Calculated properties

Q: What does r2SCAN give for hexagonal Ca$_2$Mg$_2$NiAs$_3$ (space group No. 194)?
A: The plasma energy is 2.33 eV, the RMS Fermi velocity is 3.76 ×10⁵ m/s, the resistivity–mean free path product (ρλ) is 40.9 ×10⁻¹⁶ Ω m², the lowest Drude plasma frequency is 0.27 eV, the maximum Drude plasma frequency is 2.85 eV and the electrical resistivity times electron mean free path (ρ·λ) for transport along the best axis is 27.5 ×10⁻¹⁶ Ω m².

Task: estimate the r2SCAN result for tetragonal Sc$_9$ZrAl$_2$ (space group No. 123).
Answer: largest spin magnetic moment in an atom-centered sphere 0.51 Bohr magnetons

Q: What does r²SCAN+rVV10 give for monoclinic C$_{13}$H$_{15}$NOS$_2$ (space group No. 4)?
A: The C$_{46}$ is 3.2 GPa.

Q: What does r²SCAN+rVV10 give for rhombohedral FrAcS$_2$ (space group No. 166)?
A: The energy separation between the two highest valence bands is 0.00 eV.

Task: estimate the r2SCAN result for tetragonal Ta$_2$Nb$_3$In (space group No. 123).
Answer: shear modulus G 55.3 GPa, Young's modulus 149 GPa, negative ratio of transverse to axial strain 0.35, crystal density 11.3 g/cm^3, bulk modulus of elasticity 167 GPa and universal anisotropy index A^U 0.13

Q: What does r²SCAN+U give for rhombohedral Rb$_2$Mg$_3$NpF$_{12}$ (space group No. 166)?
A: The ΔE$_{hull}$ is 58 meV per atom and the crystal density is 4.46 g/cm^3.

Q: What does r2SCAN give for orthorhombic Ni$_6$ZnGa$_5$ (space group No. 65)?
A: The spectral width of the hyperbolic regime is 0.00 eV and the average interband ε₂ between 800 and 2500 nm is 4.2.

Task: estimate the r2SCAN result for monoclinic SrPd$_3$Ga$_9$ (space group No. 12).
Answer: Sr-site V$_{zz}$ -2.29 ×10²¹ V/m², asymmetry parameter of the electric field gradient at Sr 0.29, unsigned quadrupole coupling constant (QCC) of Sr 16.9 MHz and highest zero-field quadrupole resonance frequency of the Sr nuclei 2.79 MHz

Q: What does r²SCAN+rVV10 give for triclinic AgVICl$_6$ (space group No. 1)?
A: The electron DOS effective mass is 5.6 mₑ, the N$_C$ (300 K) is 3.3e+20 cm^-3, the separation between the lowest conduction band and the next one of the same spin is 0.29 eV, the energy offset to the CBM of the other spin channel is 0.73 eV, the m$_h$ is 4.1 mₑ and the m$_{dh}$* is 3.4 mₑ.

Task: estimate the r2SCAN result for triclinic Li$_2$Pb$_9$(P$_4$O$_{13}$)$_2$(P$_2$O$_7$)$_2$ (space group No. 2).
Answer: energy separation between the two highest valence bands 0.00 eV

Q: What does HSE06 give for monoclinic CuC$_4$ONH$_7$Cl (space group No. 12)?
A: The theoretical direct gap E$_g$^dir is 4.20 eV and the theoretical energy gap including spin-orbit interaction is 4.13 eV.

Q: What does r2SCAN give for CaYGa (space group Pnma) (remark: metallic, and in good metals electrons carry most of the heat)?
A: The ratio of bulk to shear moduli (K/G) is 1.67, the longitudinal sound velocity v$_L$ is 3.78 km/s, the shear sound velocity is 2.18 km/s, the mean acoustic wave velocity is 2.42 km/s, the Debye temperature (Θ$_D$) is 240 K and the κ$_{min}$ is 0.50 W m-1 K-1.